DFT results

When a Zn atom (bonded to 4 O at 1.85 to 2.10 Å) in amorphous Ga-Zn-O with Ga:Zn = 1:1 (quenched, defect-free, sample ID 3) is calculated with LAK on r²SCAN geometries (remark: such values missed their lab check; a learned potential made the glass), the nuclear quadrupole coupling constant C_Q of ⁶⁷Zn is 28.8 MHz.
When a Zn atom (bonded to 5 O; 3.32 Å from the defect) at an O vacancy holding one H (charge -1; as H on metal; the missing O was bonded to 1 In, 1 Ga and 2 Zn; nearest metals Zn at 1.9 Å, Zn at 2.0 Å, Ga at 2.0 Å, In at 2.2 Å and Zn at 2.8 Å) in amorphous multicomponent oxide with In, Ga and Zn cations in a mole ratio of 1:3:6 is calculated with LAK on r²SCAN geometries (remark: such values missed their lab check; a learned potential made the glass; it may ionize in a larger cell; metals trap two of the electrons, and in HSE06 such forms are almost never as stable as charge +1), the nuclear quadrupole coupling constant C_Q of ⁶⁷Zn is 13.1 MHz.
We ran DFT-r2SCAN on a Zn atom (bonded to 4 O; 3.53 Å from the defect) at an O vacancy holding one H (charge +1; as H on metal; the missing O was bonded to 1 Ga and 2 Zn; nearest metals Ga at 1.8 Å, Zn at 1.9 Å, Zn at 2.4 Å, Zn at 3.3 Å and Zn at 3.6 Å) in amorphous Ga-Zn-O with Ga:Zn = 1:5 (remark: such values missed their lab check; a learned potential made the glass) and found that its nuclear quadrupole coupling constant C_Q of ⁶⁷Zn is -22.5 MHz and its asymmetry η_Q of the quadrupole coupling tensor is 0.33.
We ran DFT-r2SCAN on a Zn atom (bonded to 4 O; 3.99 Å from the defect) at an O vacancy holding two H (charge +2; as one H on metal and a hydroxyl; the missing O was bonded to 1 In and 3 Zn; nearest metals Zn at 1.7 Å, In at 1.9 Å, Zn at 2.2 Å, Zn at 2.7 Å and In at 3.3 Å) in amorphous In-Zn-O with In:Zn = 1:2 (remark: such values missed their lab check; a learned potential made the glass) and found that its nuclear quadrupole coupling constant C_Q of ⁶⁷Zn is 20.8 MHz and its asymmetry η_Q of the quadrupole coupling tensor is 0.70.
When a Zn atom (bonded to 3 O; 3.45 Å from the defect) at an O vacancy (charge +2; the missing O was bonded to 4 Zn; nearest metals Zn at 1.9 Å, Zn at 2.2 Å, Zn at 2.5 Å, Zn at 2.5 Å and Zn at 3.3 Å) in amorphous In-Zn-O with In:Zn = 1:5 is calculated with DFT-r2SCAN (remark: such values missed their lab check; a learned potential made the glass), the nuclear quadrupole coupling constant C_Q of ⁶⁷Zn is 52.9 MHz and the asymmetry η_Q of the quadrupole coupling tensor is 0.41.
When a Zn atom (bonded to 4 O; 3.94 Å from the defect) at interstitial H (charge -1; as H on metal; nearest metals Zn at 1.6 Å, Zn at 1.7 Å, In at 3.0 Å, Zn at 3.0 Å and In at 3.1 Å) in amorphous In-Zn oxide (In:Zn = 1:3) is calculated with DFT-r2SCAN (remark: such values missed their lab check; a learned potential made the glass; the structure isn't a minimum in HSE06; usually not the lowest form at this charge), the nuclear quadrupole coupling constant C_Q of ⁶⁷Zn is 17.4 MHz and the asymmetry η_Q of the quadrupole coupling tensor is 0.63.
We ran LAK on r²SCAN geometries on a Zn atom (neighbours O at 1.93, 1.93 and 1.99 Å; H at 1.70 Å; nearest metal Ga at 2.95 Å; 1.7 Å from the defect) at interstitial H (charge -1; as H on metal; nearest metals Zn at 1.7 Å, Ga at 1.7 Å, Ga at 2.7 Å, Zn at 2.8 Å and Zn at 3.1 Å) in amorphous Ga-Zn oxide (Ga:Zn = 1:2) (remark: such values missed their lab check; a learned potential made the glass; usually not the lowest form at this charge) and found that its nuclear quadrupole coupling constant C_Q of ⁶⁷Zn is 15.2 MHz and its asymmetry η_Q of the quadrupole coupling tensor is 0.64.
We ran DFT-r2SCAN on a Zn atom (bonded to 4 O; 2.39 Å from the defect) at interstitial H (charge -1; as H on metal; nearest metals Zn at 1.6 Å, In at 2.0 Å, Zn at 2.4 Å, Zn at 2.7 Å and Zn at 3.1 Å) in amorphous In-Zn-O with In:Zn = 1:1 (remark: such values missed their lab check; a learned potential made the glass; usually not the lowest form at this charge; includes a lasting rearrangement of the glass) and found that its nuclear quadrupole coupling constant C_Q of ⁶⁷Zn is -21.5 MHz and its asymmetry η_Q of the quadrupole coupling tensor is 0.86.
We ran DFT-r2SCAN on a Zn atom (bonded to 4 O; 2.51 Å from the defect) at two interstitial H from a split H2 (charge 0; as one H on metal and a hydroxyl; the metals nearest to either H are Zn at 1.8 Å, In at 2.0 Å, Zn at 2.5 Å, In at 2.6 Å and In at 2.6 Å) in amorphous In-Zn oxide (In:Zn = 2:1) (remark: such values missed their lab check; a learned potential made the glass) and found that its nuclear quadrupole coupling constant C_Q of ⁶⁷Zn is 29.3 MHz and its asymmetry η_Q of the quadrupole coupling tensor is 0.72.
We ran DFT-r2SCAN on a Zn atom (bonded to 3 O; 3.19 Å from the defect) at an O vacancy (charge 0; the missing O was bonded to 2 In, 1 Ga and 1 Zn; nearest metals In at 1.8 Å, Zn at 1.9 Å, In at 2.3 Å, Zn at 3.2 Å and Ga at 3.2 Å) in amorphous multicomponent oxide with In, Ga and Zn cations in a mole ratio of 1:3:2 (remark: such values missed their lab check; a learned potential made the glass; includes a lasting rearrangement of the glass; the sign means little, as η is near 1) and found that its nuclear quadrupole coupling constant C_Q of ⁶⁷Zn is 48.0 MHz and its asymmetry η_Q of the quadrupole coupling tensor is 0.92.
We ran r²SCAN with semicore states on a Zn atom (bonded to 6 O at 1.97 to 2.37 Å) in amorphous Ga-Zn-O with Ga:Zn = 2:1 (quenched, defect-free, sample ID 3) (remark: such values missed their lab check; a learned potential made the glass) and found that its nuclear quadrupole coupling constant C_Q of ⁶⁷Zn is 12.3 MHz.
When a Zn atom (bonded to 5 O at 1.97 to 2.41 Å) in amorphous In-Ga-Zn oxide (In:Ga:Zn = 1:1:4) (defect-free, quenched sample 6) is calculated with r²SCAN with semicore states (remark: such values missed their lab check; a learned potential made the glass), the nuclear quadrupole coupling constant C_Q of ⁶⁷Zn is 17.4 MHz.
We ran LAK on r²SCAN geometries on a Zn atom (bonded to 4 O; to 5 O without the defect; 2.17 Å from the defect) at an O vacancy with one H 3.7 Å away (charge +1; as H on metal; the missing O was bonded to 3 In and 2 Zn; the metals nearest to the vacant site are Zn at 2.2 Å, In at 2.2 Å, In at 2.3 Å, In at 2.5 Å and Zn at 2.5 Å) in amorphous multicomponent oxide with In, Ga and Zn cations in a mole ratio of 2:1:3 (remark: such values missed their lab check; a learned potential made the glass) and found that its nuclear quadrupole coupling constant C_Q of ⁶⁷Zn is 39.1 MHz.
When a Zn atom (bonded to 5 O; 3.92 Å from the defect) at an O vacancy holding one H (charge +1; as H on metal; the missing O was bonded to 1 In, 2 Ga and 1 Zn; nearest metals Ga at 1.9 Å, In at 2.4 Å, Zn at 2.5 Å, Ga at 2.6 Å and Ga at 3.5 Å) in amorphous multicomponent oxide with In, Ga and Zn cations in a mole ratio of 3:2:1 is calculated with HSE06 on r²SCAN geometries (remark: such values missed their lab check; a learned potential made the glass; the sign means little, as η is near 1), the nuclear quadrupole coupling constant C_Q of ⁶⁷Zn is -11.0 MHz.
We ran HSE06 on r²SCAN geometries on a Zn atom (bonded to 4 O; to 5 O without the defect; 2.61 Å from the defect) at interstitial H (charge -1; as a hydroxyl; nearest metals Zn at 2.5 Å, Zn at 2.6 Å, Zn at 2.6 Å, Zn at 2.6 Å and In at 2.7 Å) in amorphous multicomponent oxide with In, Ga and Zn cations in a mole ratio of 1:1:2 (remark: such values missed their lab check; a learned potential made the glass; it may ionize in a larger cell; metals trap two of the electrons, and in HSE06 such forms are almost never as stable as charge +1; includes a lasting rearrangement of the glass; the sign means little, as η is near 1) and found that its nuclear quadrupole coupling constant C_Q of ⁶⁷Zn is 22.9 MHz.
When a Zn atom (bonded to 4 O; 3.17 Å from the defect) at an O vacancy (charge +2; the missing O was bonded to 2 In and 2 Zn; nearest metals In at 2.2 Å, Zn at 2.5 Å, Zn at 2.5 Å, Zn at 2.9 Å and Zn at 3.2 Å) in amorphous multicomponent oxide with In, Ga and Zn cations in a mole ratio of 5:1:6 is calculated with LAK on r²SCAN geometries (remark: such values missed their lab check; a learned potential made the glass; includes a lasting rearrangement of the glass), the nuclear quadrupole coupling constant C_Q of ⁶⁷Zn is 22.8 MHz.
We ran LAK on r²SCAN geometries on a Zn atom (bonded to 4 O; 2.46 Å from the defect) at interstitial H (charge +1; as a hydroxyl; nearest metals Zn at 2.5 Å, Ga at 2.6 Å, In at 2.6 Å, In at 2.7 Å and In at 2.7 Å) in amorphous multicomponent oxide with In, Ga and Zn cations in a mole ratio of 2:3:1 (remark: such values missed their lab check; a learned potential made the glass) and found that its nuclear quadrupole coupling constant C_Q of ⁶⁷Zn is 25.1 MHz.
We ran LAK on r²SCAN geometries on a Zn atom (bonded to 4 O; to 5 O without the defect; 2.55 Å from the defect) at an O vacancy with one H 4.2 Å away (charge -1; as H on metal; the missing O was bonded to 2 In and 1 Zn; the metals nearest to the vacant site are In at 1.6 Å, In at 1.8 Å, Zn at 2.2 Å, Zn at 2.6 Å and In at 3.4 Å) in a-InGaZnO4 (low density, 5.24 g/cc) (remark: such values missed their lab check; a learned potential made the glass; metals trap two of the electrons, and in HSE06 such forms are almost never as stable as charge +1) and found that its nuclear quadrupole coupling constant C_Q of ⁶⁷Zn is -21.4 MHz.
When a Zn atom (bonded to 4 O; 2.69 Å from the defect) at an O vacancy holding one H (charge +1; as H on metal; the missing O was bonded to 1 Ga and 3 Zn; nearest metals Zn at 2.0 Å, Zn at 2.2 Å, Ga at 2.3 Å, Zn at 2.7 Å and Zn at 3.3 Å) in amorphous In-Ga-Zn oxide (In:Ga:Zn = 2:1:2) is calculated with LAK on r²SCAN geometries (remark: such values missed their lab check; a learned potential made the glass), the nuclear quadrupole coupling constant C_Q of ⁶⁷Zn is -29.6 MHz.
We ran HSE06 on r²SCAN geometries on a Zn atom (bonded to 5 O; to 4 O without the defect; 2.72 Å from the defect) at an O vacancy holding two H (charge 0; as two H on metals; the missing O was bonded to 2 In and 1 Zn; nearest metals Zn at 2.0 Å, In at 2.2 Å, In at 2.5 Å, Zn at 2.7 Å and In at 3.5 Å) in amorphous In-Zn-O with In:Zn = 5:1 (remark: such values missed their lab check; a learned potential made the glass; includes a lasting rearrangement of the glass) and found that its nuclear quadrupole coupling constant C_Q of ⁶⁷Zn is -18.0 MHz.